Calculated properties

HSE12s predicts that ZrTi2Ru3 in P4/mmm has a DOS within ~0.2 eV of EF of 0.196 states/eV per atom.